1. Sc₄SbS₃ (P6₃/mmc): r2SCAN modulus of rigidity (G) 57 GPa, elastic modulus 143 GPa
2. CuCd₂InS₄ (I-42m): r2SCAN modulus of rigidity (G) 21 GPa, elastic modulus 58 GPa
3. V₄Si₄O₁₃ (P-1): r2SCAN+U+rVV10 modulus of rigidity (G) 55 GPa, elastic modulus 144 GPa
4. Na2ZnS2 (Ibam): r2SCAN modulus of rigidity (G) 16 GPa, elastic modulus 41 GPa
5. AgCd2AlTe4 (I-42m): r2SCAN+rVV10 modulus of rigidity (G) 15 GPa, elastic modulus 41 GPa
6. G-phase Nb₆Co₁₆Ge₇: r2SCAN modulus of rigidity (G) 111 GPa, elastic modulus 283 GPa
7. KLiBaZnF6 (F-43m): r2SCAN modulus of rigidity (G) 37 GPa, elastic modulus 95 GPa
8. OsSbTe (P2₁/c): r2SCAN modulus of rigidity (G) 90 GPa, elastic modulus 220 GPa